Calculated properties

Within strained cells' stresses (r²SCAN+rVV10), ZnBe2Te3 (Cc) is found to have a longitudinal modulus used as AMSET input of 105 GPa. Within strained cells' stresses (r²SCAN), Ag1 In1 S4 Zn2 (No. 82) (temperature: 600, bands: hse06, carriers: electrons, doping: 19) is found to have a longitudinal modulus used as AMSET input of 102 GPa. Within strained cells' stresses (r²SCAN), ordered Ta0.5Nb0.5O2 (No. 12) is found to have a longitudinal modulus used as AMSET input of 274 GPa. Ca1 Si1 Sr1 (No. 62) was studied in strained cells' stresses (r²SCAN), where its longitudinal modulus used as AMSET input equals 71 GPa.